Computed values

r²SCAN predicts that Ba4SbBr5(110) surface (C2/m, monoclinic) (9.5 Å film) has a computed band gap of 1.90 eV.
TPSS predicts that a neutral Sc-site vacancy in ScTaCr4 (F-43m, cubic) (24-atom cell, from the pure elements) (remark: doubtful: it includes the strain energy of another functional's geometry) has a formation enthalpy of 5.32 eV.
GGA-PBEsol predicts that cerium sulfide iodide(001) surface (Pbca, orthorhombic) (3.7 Å film) has a surface energy γ of 0.57 J/m2.
GGA-PBEsol predicts that SrW2S6 (C2/m, monoclinic) (remark: doubtful) has an orientationally averaged effective hole mass (harmonic average) of 0.575 m_e.
SevenNet-l3i5 (machine-learned potential) gives Sc2CuAl (P4/mmm, tetragonal) an enthalpy of formation of -0.39 eV per atom.
GGA-PBEsol predicts that Hf substituting for Y (next to 12 Y) in CaY3 (P-6m2) (1 in 27) has a substitution energy of 0.44 eV.
GGA-PBEsol gives Mn4FeNi5(100) surface (C2/m, monoclinic) (11.5 Å film) a magnetic moment per atom of 2.12 Bohr magnetons per atom.
r2SCAN+D3(BJ) predicts that Hf3Ti2S5Se5 (Cm) has a cell parameter a of 13.70 Å, a cell parameter along the b axis of 3.613 Å, a c of 13.80 Å, a crystal density of 5.773 g/cm³, a mean distance to the closest neighbouring atom of 2.509 Å and a lattice parameter β (conventional cell) of 91.82 °.
GGA-PBEsol gives ordered In0.2Ga0.8P(100) surface (I-4m2, tetragonal) (5.9 Å film) an ionisation energy of 5.19 eV.
HSE gives V5Cr(100) surface (Cmmm, orthorhombic) (8.3 Å film) (remark: doubtful: it includes the strain energy of another functional's geometry) a surface energy γ of 2.79 J/m2.
revTPSS gives a neutral S-site vacancy (site 5 of 8) in ZrSnPt2S8 (P3m1, trigonal) (36-atom cell, from the pure elements) (remark: doubtful: it includes the strain energy of another functional's geometry) a formation enthalpy of 1.90 eV.
HSE03+SOC predicts that Sc2HfIn(110) surface (P4/mmm, tetragonal) (4.6 Å film) has an E_vac − EF of 3.69 eV.
rVV10 gives Te substituting for I in Na2TcI6 (R-3) (1 in 24) a density of states N(E) averaged over approximately EF ± 0.4 eV of 0.771 states/eV per atom.
DFT-LDA gives a W atom occupying a vanadium lattice site in Bi4V2O11 (P-1, triclinic) (1 in 4) (remark: doubtful: differences from other cells or methods may come from unequal k-meshes, smearings or other settings) a largest atomic spin magnetic moment of 0.702 Bohr magnetons.
BEEF-vdW gives Co2Ni4Al9 (R3, rhombohedral) an atomic volume of 13.9 Å³ per atom.
GGA-PBEsol predicts that a Si atom occupying a Ga lattice site (site 2 of 3) in Ga3Al3B2P8 (R3m, rhombohedral) (11.1% Si) has a computed maximum bandgap in the neighbourhood of the Fermi energy of 0.540 eV and a computed E_gap (HOMO-LUMO) of 0.000 eV.